{"formula": "(100)-oriented Si0.5Ge0.5 (2×1 surface reconstruction, termination of 1 H/dimer atom)", "case": "recoil ejection of GeH from the surface, kick along the outward normal to the group GeH as a whole, which has 1 Ge-Ge and 2 Ge-Si bonds to the surface and whose Ge lies 1.46 Å below the highest atom, 1.22 nm² cell at 0 K, one trajectory after a recoil of 9.53 eV", "xc": "r²SCAN molecular dynamics", "upward displacement of the GeH after 112.58 fs [angstrom]": 3.51, "upward displacement of the GeH after 140.42 fs [angstrom]": 4.01, "upward displacement of the GeH after 174.02 fs [angstrom]": 4.51}